Calculated properties

Crystal  Symmetry  Case  Functional  out-of-plane strain normal to (001) [%]
tetragonal GaAlP$_{2}$  No. 115  +2% (001) biaxial strain  PBE  -1.834
CuAu-ordered InGaP$_{2}$  -  +1% (001) biaxial strain  PBE  -0.948
Hf2Ge  I4/mcm  +1% biaxial strain in the (001) plane  PBE  -0.611
BaSr2Ti3O9  P4/mmm  -1.6% biaxial strain in the (001) plane  r²SCAN  1.090
tetragonal Hf2SrBaO6  P4/mmm  under biaxial strain of -1.5% in the (001) plane  r²SCAN  0.744
tetragonal Cs$_{2}$AgScCl$_{6}$  No. 123  +1.5% (001) biaxial strain  PBEsol  -1.157
tetragonal Zr$_{4}$CP$_{4}$  No. 139  -0.75% (001) biaxial strain  PBEsol  0.956
chalcopyrite CuGaTe$_{2}$  -  -1.6% (001) biaxial strain  PBE  1.675
Ir2ZnB2  I4/mmm  -1.2% biaxial strain in the (001) plane  PBE  1.317
BaSrZrTiO6  Pmm2  +3% biaxial strain in the (001) plane  r²SCAN  -2.096
Mn2AsCl  P4mm  -1.2% biaxial strain in the (001) plane  rev-vdW-DF2  1.531
tetragonal AgO$_{4}$I  No. 121  -1% (001) biaxial strain  PBE+D3(BJ)  1.262